monoclinic HfO2, B incorporated on the Hf sublattice (BHf), charge 0, spin 1/2, about C1 symmetry, nucleus: Hf with 7 O at 2.02 to 2.35 Å, 2.11 Å from the atom with the most spin | r2SCAN on HSE06 geometries (remark: the isotropic part lacks core polarization) | isotropic hyperfine coupling constant of ¹⁷⁷Hf -29.3 MHz | axial hyperfine constant b of hafnium-177 with A∥ = a + 2b 1.27 MHz